1. AgAu3Cu10Mg2 (Cm): PET-MAD-S 1.6 (machine-learned potential) (remark: without LO-TO splitting) highest zone-center phonon 400 cm⁻¹